Calculated properties

1. A-type Y2O3 (P-3m1), N on O's site, site 1a at 0 0 0: r2SCAN with HSE06 band edges unpaired-electron count n_unp at a net charge of +3 0.00, unpaired-electron count n_unp at a net charge of +2 1, unpaired-electron count n_unp at a net charge of +1 0.00, unpaired-electron count n_unp at a net charge of 0 1, unpaired-electron count n_unp at a net charge of -1 0.00
2. rutile GeO2 (P42/mnm), Al on Ge's site next to Al on Ge's site: HSE06 (0/−) acceptor level above the valence band 0.25 eV, (0/−) acceptor level below the conduction band 3.49 eV, (−/2−) double acceptor level above the valence band 0.86 eV, (−/2−) double acceptor level below the conduction band 2.88 eV
3. B1 Co1 Mo1 (#62), dilute Cu impurity: r2SCAN (remark: it replaces Co) enthalpy of solution at saturation 0.89 eV, solute-induced volume change 1.5 Å³ per solute atom
4. Au3NbTe4 (P-43m), Co on Nb's site: r2SCAN+rVV10 with HSE06 band edges unpaired-electron count n_unp at a net charge of -1 5, unpaired-electron count n_unp at a net charge of -3 3
5. ZrPd2Pt5 (I4/mmm), (101) surface, ending in half a plane of Pt over Pt and Pd: r2SCAN surface relaxation Δz of the outer Pt atoms (relative to the slab center, outward positive) -0.18 Å
6. 2H-MoSe2, F_Se center: r2SCAN+rVV10 with HSE06 band edges (remark: The perfect crystal gains by a distortion that a defect or a carrier set off in another calculation, so it is probably unstable at 0 K, and these numbers are for the undistorted form) luminescence band width at 300 K for capture of an electron by the defect with charge +1 0.30 eV
7. HfZrO4 (I41md), (101) surface, ending in 2 O over 2 O and HfZr3, from the bulk band edges: HSE06 ionization potential (IP) 8.2 eV
8. B2 Ba1 Hf1 O6 (#167), O_i center, under the most favorable growth conditions for the defect: r2SCAN with HSE06 band edges (remark: further charges may be stable) defect formation energy at mid-gap 0.53 eV
9. CsBr, neutral Br vacancy, CsCl-type, charge 0, unpaired electrons: 1: RPA+ on HSE06's orbitals (remark: this method missed its lab check) formation energy referenced to half an isolated Br2 molecule 4.69 eV
10. Dy1 F1 O1 (#166), Mg_Dy center: r2SCAN with HSE06 band edges (remark: further charges may be stable) non-4f unpaired-electron count for net charge 0 1, non-4f unpaired-electron count for net charge -1 0.00
11. Al1 Pt1 Se4 (#10): r2SCAN+rVV10 interlayer binding energy without relaxation of the isolated layer 36.1 meV Å⁻², layer-to-layer distance in the crystal 5.50 Å, shortest distance between atoms in adjacent layers 3.08 Å
12. Ca1 F6 Sn2(010) surface (#2), outermost layer F, subsurface SnF, from the bulk band edges: r2SCAN+rVV10 conduction band minimum below the vacuum level 2.6 eV